Simulation summary

amorphous Ga₂O₃, 14 O atoms (those within 4 Å of the defect) at interstitial H (charge -1; as H on metal; nearest metals Ga at 1.7 Å, Ga at 1.8 Å, Ga at 2.6 Å, Ga at 2.9 Å and Ga at 3.2 Å); DFT (r2SCAN) (remark: not checked against measurements; a learned potential made the glass; usually not the lowest form at this charge; without the cell's charged background, about 0.2 eV higher per unit of positive charge); mean initial-state O 1s core-level shift (CLS) in binding energy vs. the same atoms without the defect: -0.49 eV
a-In–Ga–Zn–O with cation ratio In:Ga:Zn = 1:1:2, 13 non-hydroxyl O atoms (those within 4 Å of the defect) at interstitial H (charge -1; as a hydroxyl; nearest metals Zn at 2.5 Å, Zn at 2.6 Å, Ga at 2.7 Å, In at 2.9 Å and Zn at 3.0 Å); DFT (r2SCAN) (remark: not checked against measurements; a learned potential made the glass; metals trap two of the electrons, and in HSE06 such forms are almost never as stable as charge +1; includes a lasting rearrangement of the glass; without the cell's charged background, about 0.2 eV higher per unit of positive charge); mean initial-state O 1s core-level shift (CLS) in binding energy vs. the same atoms without the defect: 0.08 eV
amorphous Ga-Zn oxide (Ga:Zn = 1:1), 13 non-hydroxyl O atoms (those within 4 Å of the defect) at interstitial H (charge +1; as a hydroxyl; nearest metals Zn at 2.4 Å, Zn at 2.4 Å, Zn at 2.6 Å, Ga at 2.7 Å and Zn at 2.7 Å); DFT (r2SCAN) (remark: not checked against measurements; a learned potential made the glass; includes a lasting rearrangement of the glass; without the cell's charged background, about 0.2 eV higher per unit of positive charge); mean initial-state O 1s core-level shift (CLS) in binding energy vs. the same atoms without the defect: -0.02 eV
a-In–Ga–Zn–O with cation ratio In:Ga:Zn = 1:3:6, 10 O atoms (those within 4 Å of the defect) at an O vacancy (charge +2; the missing O was bonded to 3 In and 1 Zn; nearest metals Zn at 2.4 Å, In at 2.4 Å, In at 2.5 Å, In at 2.7 Å and In at 2.9 Å); DFT (r2SCAN) (remark: not checked against measurements; a learned potential made the glass; includes a lasting rearrangement of the glass; without the cell's charged background, about 0.2 eV higher per unit of positive charge); mean initial-state O 1s core-level shift (CLS) in binding energy vs. the same atoms without the defect: 0.04 eV
amorphous In-Ga oxide (In:Ga = 1:2), 11 O atoms (those within 4 Å of the defect) at interstitial H (charge -1; as H on metal; nearest metals Ga at 1.6 Å, Ga at 2.0 Å, Ga at 2.9 Å, Ga at 3.0 Å and In at 3.1 Å); DFT (r2SCAN) (remark: not checked against measurements; a learned potential made the glass; usually not the lowest form at this charge; without the cell's charged background, about 0.2 eV higher per unit of positive charge); mean initial-state O 1s core-level shift (CLS) in binding energy vs. the same atoms without the defect: -0.24 eV
amorphous In-Zn oxide (In:Zn = 1:3), 12 O atoms (those within 4 Å of the defect) at an O vacancy (charge +2; the missing O was bonded to 4 Zn; nearest metals Zn at 1.5 Å, Zn at 1.9 Å, Zn at 2.8 Å, Zn at 2.9 Å and Zn at 3.0 Å); DFT (r2SCAN) (remark: not checked against measurements; a learned potential made the glass; includes a lasting rearrangement of the glass; without the cell's charged background, about 0.2 eV higher per unit of positive charge); mean initial-state O 1s core-level shift (CLS) in binding energy vs. the same atoms without the defect: 0.25 eV
low-density a-InGaZnO₄ model with ρ = 4.75 g·cm⁻³, 10 non-hydroxyl O atoms (those within 4 Å of the defect) at interstitial H (charge -1; as a hydroxyl; nearest metals Zn at 2.6 Å, Zn at 2.7 Å, In at 3.0 Å, Ga at 3.5 Å and In at 3.8 Å); DFT (r2SCAN) (remark: not checked against measurements; a learned potential made the glass; the structure isn't a minimum in HSE06; metals trap two of the electrons, and in HSE06 such forms are almost never as stable as charge +1; includes a lasting rearrangement of the glass; without the cell's charged background, about 0.2 eV higher per unit of positive charge); mean initial-state O 1s core-level shift (CLS) in binding energy vs. the same atoms without the defect: 0.05 eV
a-In–Ga–Zn–O with cation ratio In:Ga:Zn = 1:4:1, 13 O atoms (those within 4 Å of the defect) at an O vacancy holding one H (charge +1; as H on metal; the missing O was bonded to 1 In, 2 Ga and 1 Zn; nearest metals Ga at 1.8 Å, In at 2.3 Å, Ga at 2.8 Å, Zn at 2.9 Å and Zn at 3.2 Å); DFT (r2SCAN) (remark: not checked against measurements; a learned potential made the glass; without the cell's charged background, about 0.2 eV higher per unit of positive charge); mean initial-state O 1s core-level shift (CLS) in binding energy vs. the same atoms without the defect: 0.30 eV
a-In–Ga–Zn–O with cation ratio In:Ga:Zn = 2:1:2, 13 O atoms (those within 4 Å of the defect) at an O vacancy holding one H (charge -1; as H on metal; the missing O was bonded to 1 Ga and 3 Zn; nearest metals Zn at 1.7 Å, Ga at 2.1 Å, Zn at 2.5 Å, Zn at 2.8 Å and In at 2.8 Å); DFT (r2SCAN) (remark: not checked against measurements; a learned potential made the glass; it may ionize in a larger cell; metals trap two of the electrons, and in HSE06 such forms are almost never as stable as charge +1; without the cell's charged background, about 0.2 eV higher per unit of positive charge); mean initial-state O 1s core-level shift (CLS) in binding energy vs. the same atoms without the defect: -0.01 eV
amorphous In-Ga-Zn oxide (In:Ga:Zn = 3:1:2), 21 non-hydroxyl O atoms (those within 4 Å of the defect) at an O vacancy holding two H (charge +2; as one H on metal and a hydroxyl; the missing O was bonded to 1 In and 2 Zn; nearest metals Zn at 1.9 Å, Zn at 2.0 Å, In at 2.1 Å, In at 3.3 Å and Ga at 3.4 Å); DFT (r2SCAN) (remark: not checked against measurements; a learned potential made the glass; without the cell's charged background, about 0.2 eV higher per unit of positive charge); mean initial-state O 1s core-level shift (CLS) in binding energy vs. the same atoms without the defect: 0.16 eV
amorphous Ga-Zn-O with Ga:Zn = 1:2, 84 O atoms, defect-free, melt-quenched sample 7; DFT (r2SCAN) (remark: not checked against measurements; a learned potential made the glass); initial-state ΔBE(O 1s), avg. of the 16 atoms bonded to 2 Ga + 1 Zn vs. avg. of all O: 0.05 eV; initial-state ΔBE(O 1s), avg. of the 7 atoms bonded to 2 Ga + 2 Zn vs. avg. of all O: 0.53 eV; initial-state ΔBE(O 1s), avg. of the 28 atoms bonded to 1 Ga + 2 Zn vs. avg. of all O: -0.27 eV; initial-state ΔBE(O 1s), avg. of the 20 atoms bonded to 1 Ga + 3 Zn vs. avg. of all O: 0.30 eV; initial-state ΔBE(O 1s), avg. of the 3 atoms bonded to 3 Zn vs. avg. of all O: -0.87 eV; initial-state ΔBE(O 1s), avg. of the 9 atoms bonded to 4 Zn vs. avg. of all O: -0.07 eV
amorphous In-Ga oxide (In:Ga = 1:1), 11 O atoms (those within 4 Å of the defect) at an O vacancy (charge +2; the missing O was bonded to 2 In and 1 Ga; nearest metals In at 2.3 Å, In at 2.4 Å, Ga at 3.3 Å, In at 3.4 Å and In at 3.6 Å); DFT (r2SCAN) (remark: not checked against measurements; a learned potential made the glass; without the cell's charged background, about 0.2 eV higher per unit of positive charge); mean initial-state O 1s core-level shift (CLS) in binding energy vs. the same atoms without the defect: 0.13 eV
amorphous Ga-Zn oxide (Ga:Zn = 1:5), 10 O atoms (those within 4 Å of the defect) at an O vacancy holding one H (charge -1; as H on metal; the missing O was bonded to 2 Ga and 1 Zn; nearest metals Ga at 1.6 Å, Zn at 2.0 Å, Ga at 2.9 Å, Zn at 3.0 Å and Zn at 3.3 Å); DFT (r2SCAN) (remark: not checked against measurements; a learned potential made the glass; metals trap two of the electrons, and in HSE06 such forms are almost never as stable as charge +1; without the cell's charged background, about 0.2 eV higher per unit of positive charge); mean initial-state O 1s core-level shift (CLS) in binding energy vs. the same atoms without the defect: -0.04 eV
a-In–Ga–Zn–O with cation ratio In:Ga:Zn = 2:1:1, 15 non-hydroxyl O atoms (those within 4 Å of the defect) at an O vacancy holding two H (charge +2; as one H on metal and a hydroxyl; the missing O was bonded to 1 In, 2 Ga and 1 Zn; nearest metals Ga at 1.7 Å, Zn at 2.0 Å, In at 2.2 Å, Ga at 2.9 Å and In at 3.8 Å); DFT (r2SCAN) (remark: not checked against measurements; a learned potential made the glass; without the cell's charged background, about 0.2 eV higher per unit of positive charge); mean initial-state O 1s core-level shift (CLS) in binding energy vs. the same atoms without the defect: 0.06 eV
amorphous In-Zn-O with In:Zn = 1:2, 13 O atoms (those within 4 Å of the defect) at an O vacancy (charge 0; the missing O was bonded to 2 In and 1 Zn; nearest metals Zn at 1.6 Å, In at 1.7 Å, In at 1.8 Å, In at 3.3 Å and Zn at 3.6 Å); DFT (r2SCAN) (remark: not checked against measurements; a learned potential made the glass); mean initial-state O 1s core-level shift (CLS) in binding energy vs. the same atoms without the defect: 0.06 eV
a-In–Ga–Zn–O with cation ratio In:Ga:Zn = 5:1:3, 18 O atoms (those within 4 Å of the defect) at an O vacancy with one H 3.0 Å away (charge -1; as H on metal; the missing O was bonded to 1 Ga and 2 Zn; the metals nearest to the vacant site are Ga at 1.6 Å, Zn at 1.7 Å, Zn at 2.0 Å, Zn at 3.0 Å and Zn at 3.2 Å); DFT (r2SCAN) (remark: not checked against measurements; a learned potential made the glass; it may ionize in a larger cell; metals trap two of the electrons, and in HSE06 such forms are almost never as stable as charge +1; without the cell's charged background, about 0.2 eV higher per unit of positive charge); mean initial-state O 1s core-level shift (CLS) in binding energy vs. the same atoms without the defect: -0.15 eV
a-In–Ga–Zn–O with cation ratio In:Ga:Zn = 2:3:1, 11 O atoms (those within 4 Å of the defect) at an O vacancy holding one H (charge +1; as H on metal; the missing O was bonded to 2 In and 1 Ga; nearest metals Ga at 1.9 Å, In at 1.9 Å, In at 2.5 Å, Ga at 2.9 Å and Zn at 3.0 Å); DFT (r2SCAN) (remark: not checked against measurements; a learned potential made the glass; without the cell's charged background, about 0.2 eV higher per unit of positive charge); mean initial-state O 1s core-level shift (CLS) in binding energy vs. the same atoms without the defect: 0.24 eV
a-In–Ga–Zn–O with cation ratio In:Ga:Zn = 1:3:2, 16 O atoms (those within 4 Å of the defect) at an O vacancy with one H 3.9 Å away (charge -1; as H on metal; the missing O was bonded to 2 Ga and 1 Zn; the metals nearest to the vacant site are Zn at 1.2 Å, Ga at 1.8 Å, Ga at 2.2 Å, Zn at 3.1 Å and Zn at 3.6 Å); DFT (r2SCAN) (remark: not checked against measurements; a learned potential made the glass; metals trap two of the electrons, and in HSE06 such forms are almost never as stable as charge +1; includes a lasting rearrangement of the glass; without the cell's charged background, about 0.2 eV higher per unit of positive charge); mean initial-state O 1s core-level shift (CLS) in binding energy vs. the same atoms without the defect: 0.03 eV
amorphous In-Zn-O with In:Zn = 5:1, 12 O atoms (those within 4 Å of the defect) at an O vacancy holding one H (charge +1; as H on metal; the missing O was bonded to 4 In; nearest metals In at 2.0 Å, In at 2.4 Å, In at 2.5 Å, In at 2.7 Å and Zn at 3.1 Å); DFT (r2SCAN) (remark: not checked against measurements; a learned potential made the glass; without the cell's charged background, about 0.2 eV higher per unit of positive charge); mean initial-state O 1s core-level shift (CLS) in binding energy vs. the same atoms without the defect: 0.14 eV
amorphous In-Ga-Zn oxide (In:Ga:Zn = 10:1:1), 19 O atoms (those within 4 Å of the defect) at an O vacancy with one H 3.1 Å away (charge -1; as H on metal; the missing O was bonded to 4 In; the metals nearest to the vacant site are In at 1.7 Å, In at 1.9 Å, In at 2.2 Å, In at 3.1 Å and In at 3.7 Å); DFT (r2SCAN) (remark: not checked against measurements; a learned potential made the glass; it may ionize in a larger cell; metals trap two of the electrons, and in HSE06 such forms are almost never as stable as charge +1; without the cell's charged background, about 0.2 eV higher per unit of positive charge); mean initial-state O 1s core-level shift (CLS) in binding energy vs. the same atoms without the defect: -0.05 eV
amorphous Ga-Zn oxide (Ga:Zn = 2:1), 13 non-hydroxyl O atoms (those within 4 Å of the defect) at interstitial H (charge -1; as a hydroxyl; nearest metals Ga at 2.3 Å, Zn at 2.4 Å, Ga at 2.5 Å, Ga at 2.5 Å and Zn at 2.7 Å); DFT (r2SCAN) (remark: not checked against measurements; a learned potential made the glass; metals trap two of the electrons; includes a lasting rearrangement of the glass; without the cell's charged background, about 0.2 eV higher per unit of positive charge); mean initial-state O 1s core-level shift (CLS) in binding energy vs. the same atoms without the defect: 0.18 eV
a-In–Ga–Zn–O with cation ratio In:Ga:Zn = 3:2:1, 13 non-hydroxyl O atoms (those within 4 Å of the defect) at interstitial H (charge -1; as a hydroxyl; nearest metals Ga at 2.4 Å, In at 2.7 Å, Ga at 2.8 Å, Ga at 3.0 Å and Ga at 3.0 Å); DFT (r2SCAN) (remark: not checked against measurements; a learned potential made the glass; metals trap two of the electrons, and in HSE06 such forms are almost never as stable as charge +1; without the cell's charged background, about 0.2 eV higher per unit of positive charge); mean initial-state O 1s core-level shift (CLS) in binding energy vs. the same atoms without the defect: -0.07 eV
a-In–Ga–Zn–O with cation ratio In:Ga:Zn = 4:1:1, 23 O atoms (those within 4 Å of the defect) at an O vacancy with one H 4.1 Å away (charge -1; as H on metal; the missing O was bonded to 3 In and 1 Ga; the metals nearest to the vacant site are In at 1.6 Å, In at 1.7 Å, In at 2.5 Å, In at 3.3 Å and In at 3.4 Å); DFT (r2SCAN) (remark: not checked against measurements; a learned potential made the glass; it may ionize in a larger cell; metals trap two of the electrons, and in HSE06 such forms are almost never as stable as charge +1; without the cell's charged background, about 0.2 eV higher per unit of positive charge); mean initial-state O 1s core-level shift (CLS) in binding energy vs. the same atoms without the defect: -0.18 eV
amorphous In-Zn-O with In:Zn = 1:5, 13 non-hydroxyl O atoms (those within 4 Å of the defect) at two interstitial H from a split H2 (charge 0; as one H on metal and a hydroxyl; the metals nearest to either H are Zn at 1.7 Å, Zn at 1.7 Å, Zn at 2.3 Å, Zn at 2.4 Å and Zn at 2.6 Å); DFT (r2SCAN) (remark: not checked against measurements; a learned potential made the glass); mean initial-state O 1s core-level shift (CLS) in binding energy vs. the same atoms without the defect: 0.00 eV